Computed values

With hybrid DFT (HSE06), we obtain for the H–Y complex (H$_{\mathrm{i}}$–Y$_{\mathrm{Ti}}$) in anatase (TiO$_2$) (charge +1, spin 1/2, about Cs symmetry, nucleus: O with 3 Ti at 1.92 to 1.99 Å, 2.69 Å from the atom with the most spin, mean of 2 alike) (remark: a lower, rearranged state exists; the sign means little, as η is near 1) a C$_Q$(¹⁷O) of 1.20 MHz and an asymmetry parameter of the electric-field-gradient (EFG) tensor of 0.98. With hybrid DFT (HSE06), we obtain for a Si dangling bond (backed by three Si, a centre of the Pb family) near the interface of SiO2 on Si0.75Ge0.25(110) strained to Si (0.9 Å into the Si0.75Ge0.25 from interface 1, total charge 0, reaction: Si-H + HF → Si-F + H2) (remark: one path at one site in one model; not checked against measurements) an initial state (IS) energy with the noninteracting neutral passivated defect and HF gas molecule as the reference of -0.09 eV, a saddle-point energy measured from the neutral passivated site and a gas-phase HF molecule at infinite separation of 1.61 eV, a final-state energy relative to the isolated neutral passivated site and gas-phase HF of -0.65 eV and a ΔE(∞), reactants and products each at infinite separation of -0.76 eV. Calculations on gas-phase Al(CH$_3$CH(CH$_3$)O)(CH$_3$)(NH$_2$) + NH$_3$ → Al(CH$_3$CH(CH$_3$)O)(NH$_2$)$_2$ + CH$_4$ with ωB97X-D3(BJ) yield an entropy of the singlet transition state relative to the separated reactants at 298 K and 1 bar of -150.6 J/(mol K) and a ZPE(TS) − ΣZPE(isolated reactants) for the singlet path of -3.4 kJ mol⁻¹. Calculations on an O atom (bonded to 4 Zn; 2.80 Å from the defect) at interstitial H (charge -1; as H on metal; nearest metals Zn at 1.7 Å, Zn at 1.8 Å, Zn at 2.4 Å, Zn at 3.0 Å and Zn at 3.3 Å) in amorphous In-Zn oxide (In:Zn = 1:3) with DFT (r2SCAN) (remark: not checked against measurements; a learned potential made the glass; it may ionize in a larger cell; usually not the lowest form at this charge; without the cell's charged background, about 0.2 eV higher per unit of positive charge; with the core hole its sign may differ) yield an initial-state O 1s core-level binding energy shift relative to the O average in the defect-free film of -0.40 eV and an O 1s BE shift (initial state only, same atom, defective minus pristine) of -0.15 eV. Calculations on the band of the O-H stretch of hydrogen-bonded OH bonded to Si (the higher in wavenumber of 2 such; one mode per cell) at the reacting site before the step O-H* + SiMe3(NMe2) → O-SiMe3* + HNMe2 on α-quartz SiO$_2$(0001) covered with geminal silanols at a density of 9.7 nm⁻² (1.4 nm² cell) with rev-vdW-DF2 yield a ⟨d⟩ of the stretching bonds of 0.988 Å. With r2SCAN+rVV10, we obtain for the band of the symmetric C-H stretch of CH3 bonded to Si (3 modes per cell) at the reacting site after the step SiHMe3 → SiMe3* + H* on clean Ir(111) (1.0 nm² cell) (remark: such values missed their lab check in r2SCAN+rVV10; the product may have lower forms) a harmonic frequency ω of the band's lowest-frequency mode of 2973 cm^-1 and a highest harmonic normal-mode frequency within the band of 2980 cm^-1. Calculations on a free-standing 0.42 nm diameter [111] nanowire of TaN [Fm-3m] (10 atoms per repeat, as Ta5N5) with RPBE on rescaled r2SCAN geometries (remark: not checked against measurements) yield an energy ΔE above the bulk crystalline phase (T = 0 K) of 1.319 eV atom⁻¹ and an effective surface energy γ$_{eff}$ at 0 K (excess energy per nominal area) of 2.06 J/m2. Calculations on substitutional Te on the S site at the (111) intrinsic stacking fault in ZnS [F-43m] (charge 0) with HSE06 on r2SCAN geometries (remark: not checked against measurements) yield a segregation energy at the site closest to the fault plane (negative = bound) of 0.002 eV and a segregation energy at the lowest-energy site near the fault (negative = bound) of -0.001 eV. With rev-vdW-DF2, we obtain for atomic H adsorbed on Co/Si-terminated CoSi(100) precovered with 3.2 Me-amd per nm² (1.56 nm² cell, Me-amd: N,N'-dimethylacetamidinate) (remark: this method missed its lab check on clean surfaces; the layer rearranges into a lower form than its reference) an E$_{form}$ (ref. H$_2$(g)) of -0.36 eV. With LAK on r2SCAN geometries, we obtain for an O atom (bonded to 1 In, 1 Ga and 2 Zn at 1.83 to 2.16 Å) in In-Ga-Zn oxide (amorphous, 1:3:2 metal atomic ratio) (defect-free, quenched sample 6) (remark: such values missed their lab check; a learned potential made the glass) a ¹⁷O QCC (C_Q) of -2.15 MHz. Calculations on the third transition state in the aqueous cleavage of the Si-Ge bond of Si(OH)3-GeH3 (a cluster model of SiGe) by water (helped by H3PO4) (3 further explicit waters, etchant at 1 mol/L, associative path; at this point: 2 H transfers) with ωB97M-V/SMD//B3LYP-D4 yield a central Si atomic charge (IAO) of 1.94 e and an IAO charge on the leaving Ge of -0.15 e. Calculations on a 5-atom Pd cluster on Rh(111) (lowest form found, unreacted with the surface) with RPBE (remark: the same calculation in r2SCAN+rVV10 missed its lab check; a larger cell may hold a lower, longer shape) yield an energy to remove one atom from the cluster as an isolated adatom of 0.44 eV. Calculations on the reaction 2 Ru(Me-amd)2(CO)2(g) + 3/2 Si2H6(g) → Ru2Si3(s) + 4 CH3NCCH2(g) + 4 HCN(g) + 4 CO(g) + 21/2 H2(g) (Me-amd: N,N'-dimethylacetamidinate) with r2SCAN+rVV10//rev-vdW-DF2 (remark: this method missed its lab check, putting depositions too far uphill) yield a reaction energy from total electronic energies of 15.69 eV, a reaction free energy ΔG(T = 200 °C, p$_i$ = 1 bar for each gas) of 0.88 eV, a reaction free energy ΔG(T = 300 °C, p$_i$ = 1 bar for each gas) of -1.71 eV and a reaction free energy ΔG(T = 400 °C, p$_i$ = 1 bar for each gas) of -4.32 eV. With hybrid DFT (HSE06), we obtain for N_O point defect close to the interface of amorphous Al$_2$O$_3$ on amorphous InGaZn$_4$O$_7$ (0.3 Å into the amorphous Al2O3 from interface 1) (remark: one site in one model; the glass itself may hold the carrier; includes a wider rearrangement of the stack; an unsure charge correction; this method missed its lab check) a (+5/+4) charge transition level above the VBM of amorphous InGaZn$_4$O$_7$ of 0.83 eV. Calculations on *CH$_3$CH(CH$_3$)NH$_2$ → *CH$_3$CH(CH$_3$)NH + *H on Ni$_2$Al$_3$(10-11) (Al-terminated) with RPBE//rev-vdW-DF2 (remark: not checked against measurements) yield a surface reaction energy ΔE, each adsorbate in its own cell of -0.83 eV. Calculations on one adsorbed Mg atom on an Pt(100) substrate with transition-state theory on PBEsol with r2SCAN+rVV10's prefactor (remark: the same calculation in r2SCAN+rVV10 missed its lab check on barriers; the prefactor is assumed, and may be tenfold off) yield an adatom-surface atom exchange rate per path at 25 °C of 1.2e-06 s⁻¹, an adatom-surface atom exchange rate per path at 100 °C of 0.0069 s⁻¹, an adatom-surface atom exchange rate per path at 250 °C of 130 s⁻¹ and an adatom-surface atom exchange rate per path at 400 °C of 30000 s⁻¹. With binary-encounter-Bethe (BEB) theory on G0W0 levels//ωB97X-D3(BJ), we obtain for gaseous CuCp(PH3) (name: (cyclopentadienyl)(phosphine)copper) (remark: not checked against measurements) a Maxwellian EII rate coefficient at kT_e = 2 eV of 1.1e-15 m³/s, a Maxwellian EII rate coefficient at kT_e = 3 eV of 6.4e-15 m³/s, a Maxwellian EII rate coefficient at kT_e = 5 eV of 3.3e-14 m³/s and a Maxwellian EII rate coefficient at kT_e = 10 eV of 1.5e-13 m³/s. With DFT (r2SCAN), we obtain for V_O + H near the interface of a-HfO$_2$ on a-InGaZn$_4$O$_7$ (0.6 Å into the amorphous InGaZn4O7 from interface 1) (remark: one site in one model; the defect moves or rebonds away from this site; a lower state of another sort isn't counted; a lower structure may be missing; the passivant doesn't stay bonded at the defect; includes a wider rearrangement of the stack; its depth differs with its charge; not checked against measurements) a detachment energy of hydrogen as a free atom, with the charge state staying at +2 of 1.33 eV. Calculations on interstitial Si in Al4Sb3As [P-43m] (an ordered alloy) with DD-RSH-CAM (remark: a lower state may be missing; spin-orbit coupling matters here, and is left out; a charge may not be stable; this method missed its lab check) yield a (0/-2) level relative to the valence band maximum of 1.44 eV and a (0/-2) level's depth below the conduction band minimum of 0.03 eV. Calculations on CF$_2$ adsorbate on a clean IrO$_2$(110) substrate (coverage 0.83 per nm², intact) with r2SCAN+rVV10 (remark: the thin slab distorts; at best metastable, as a reacted form is lower in r2SCAN+rVV10) yield a net atoms-in-molecules (Bader) charge on the adsorbate of 0.25 e and a change in surface work function due to the adsorbate of 0.16 eV. Calculations on the pre-reaction complex of the gas-phase protolysis PtCl2(CO)2 + H2O2 → Pt(OOH)Cl(CO)2 + HCl (singlet state) with PW6B95-D3(BJ)//ωB97X-D3(BJ) (remark: not checked against measurements) yield a relative enthalpy at 298 K (vs. separated reactants) of -25.1 kJ mol⁻¹. With DFT (r2SCAN), we obtain for polar orthorhombic (Pca21) Hf0.5Zr0.5O2 with Al on 12.5% of the cation sites and Mo on 6.25% of the cation sites (stress-free, one quasi-random Hf13Zr13Al4Mo2O64 cell, single domain, axis 1 the long one and 3 along the polarization as counted from fluorite) (remark: not checked against measurements; uncertain, as one strain is very soft) a piezoelectric coefficient d$_{33}$ of -6.2 pm/V, a piezoelectric coefficient d$_{31}$ of -33.4 pm/V, a piezoelectric coefficient d$_{32}$ of 2.1 pm/V, a piezoelectric coefficient d$_{15}$ of -32.6 pm/V and a piezoelectric coefficient d$_{24}$ of -0.1 pm/V. Calculations on the reaction H2* → 2 H* on Al/Ni-terminated NiAl(110) precovered with 7.5 I per nm² (0.94 nm² cell) with optB88-vdW//rev-vdW-DF2 (remark: not checked against measurements) yield a surface reaction energy ΔE, each adsorbate in its own cell of 0.15 eV. Calculations on one N2 molecule in Y$_2$O$_3$ in the amorphous state (at one cell's bottleneck, in a ring of 4 Y and 4 O atoms, centred 1.4 Å from the nearest atom of the undisturbed glass, closest contact N to O 2.30 Å, at the transition state) with r2SCAN+rVV10 (remark: a learned potential made the glass; bonds of the glass change; one of the path's saddles is unconfirmed, so the barrier may be too low; a lower path may be missing) yield a highest harmonic frequency from the guest-only partial Hessian of 2250 cm^-1, a 2nd highest harmonic vibrational wavenumber of the guest in the rigid glass of 410 cm^-1, an ω$_{harm}$ of the guest (3rd highest mode, fixed host) of 380 cm^-1, a rigid-host harmonic frequency ω of guest mode 4 (in descending order of frequency) of 260 cm^-1 and a rigid-host harmonic frequency ω of guest mode 5 (in descending order of frequency) of 190 cm^-1. Calculations on a bilayer of H-MoSTe (S-Mo-Te from the bottom) with its upper layer shifted 5/12 of the cell's long diagonal from AbA AcA stacking (sites lettered from the bottom, anions in capitals, AbA BaB is at 1/3) with r2SCAN+rVV10 (remark: not checked against measurements; rough, as the gap is nearly or fully closed) yield a ΔE relative to AbA BaB stacking of 11.09 meV per unit cell, an interlayer spacing d (between the facing atomic planes) of 3.375 Å and an electrostatic potential difference (vacuum above minus vacuum below) of 2604.1 mV. Calculations on one impact of a neutral 35 eV Ar atom on clean Ru(0001) (incident along the normal, on a line that passes 0.77 Å from Ru at the top and 1.30 Å from Ru 2.0 Å below the top, slab at 0 K) with r2SCAN molecular dynamics (remark: one trajectory, not a mean) yield a kinetic energy of the reflected argon atom of 14.79 eV, an energy ratio E$_1$/E$_0$ of the scattered Ar projectile of 42.3 %, an Ar reflection angle (from the surface normal) of 35 deg and an angular deflection of the scattered argon from its initial direction of 145 deg. With HSE06 on r2SCAN geometries, we obtain for an O atom (bonded to 2 In and 2 Zn; 3.87 Å from the defect) at interstitial H (charge -1; as H on metal; nearest metals In at 1.8 Å, In at 2.1 Å, Zn at 2.2 Å, Zn at 2.4 Å and Zn at 3.2 Å) in amorphous In-Ga-Zn oxide (In:Ga:Zn = 1:1:4) (remark: such values missed their lab check; a learned potential made the glass; usually not the lowest form at this charge) a ¹⁷O QCC (C_Q) of 3.05 MHz. Calculations on an O atom (bonded to 3 In; 2.61 Å from the defect) at an O vacancy (charge 0; the missing O was bonded to 4 In; nearest metals In at 1.5 Å, In at 1.9 Å, In at 2.4 Å, In at 2.6 Å and In at 3.7 Å) in In-Ga-Zn oxide (amorphous, 10:1:1 metal atomic ratio) with DFT (r2SCAN) (remark: such values missed their lab check; a learned potential made the glass; includes a lasting rearrangement of the glass) yield a ¹⁷O QCC (C_Q) of 4.35 MHz and an EFG tensor asymmetry of 0.64. With HSE06 (partly with r2SCAN force constants) + T-matrix and Boltzmann transport, we obtain for a substitutional Ca impurity (CaC) in diamond (C) (charge +2, 2 unpaired electrons, no free-carrier scattering, 1e20 defects/cm³) (remark: the same calculation in r2SCAN missed its lab check on dopants that give free carriers; leaves out scattering by the defect's spin or reorientation; may not be converged in the phonon mesh; rough, as its spin state depends on the k-points) a lattice thermal conductivity at 300 K with a boundary scattering length of 20 nm of 60.6 W/(m K), a lattice thermal conductivity at 300 K with a boundary scattering length of 100 nm of 157 W/(m K) and a lattice thermal conductivity at 300 K with a boundary scattering length of 1000 nm of 295 W/(m K). Calculations on Al-substituted polar orthorhombic Hf$_{0.75}$Zr$_{0.25}$O$_2$ with Al on 6.25% of cation sites and 1.56% of the O sites vacant to compensate it (stress-free, one quasi-random Hf23Zr7Al2O63 cell) with DFT (r2SCAN) (remark: not checked against measurements) yield a bulk modulus K (VRH) of 197 GPa and a modulus of rigidity (Hill average) of 92 GPa. Calculations on Er on Hf's site in monoclinic HfO2 [P21/c] (charge -1, no free-carrier scattering, 1e20 defects/cm³) with PBEsol (partly with r2SCAN force constants) + T-matrix and Boltzmann transport (remark: the same calculation in r2SCAN missed its lab check on dopants that give free carriers; the host's anharmonic force constants fit less well than usual) yield a ⟨τ$_{ph}$-def⁻¹⟩ at 1.5 THz (mass difference only) of 0.0055 ns⁻¹, a ⟨τ$_{ph}$-def⁻¹⟩ at 2 THz (mass difference only) of 0.021 ns⁻¹, a ⟨τ$_{ph}$-def⁻¹⟩ at 3 THz (mass difference only) of 0.18 ns⁻¹, a ⟨τ$_{ph}$-def⁻¹⟩ at 4 THz (mass difference only) of 0.59 ns⁻¹, a ⟨τ$_{ph}$-def⁻¹⟩ at 6 THz (mass difference only) of 0.81 ns⁻¹ and a ⟨τ$_{ph}$-def⁻¹⟩ at 8 THz (mass difference only) of 0.23 ns⁻¹. Calculations on the Be–Be complex (BeB–BeB) in BN [F-43m] (in its lowest form at each charge) with DD-r2SCAN (remark: not checked against measurements) yield a lowest of the three principal elastic dipole components, charge -1, Fermi level pinned to the VBM (positive = lattice dilation) of 6.0 eV, a P$_2$ (principal elastic dipole components ordered P$_1$ ≤ P$_2$ ≤ P$_3$, positive = expansive), q = -1, E$_F$ = E$_{VBM}$ of 17.4 eV and a largest principal value of the elastic dipole tensor in charge state -1 with the Fermi level at the VBM (positive for lattice expansion) of 19.3 eV.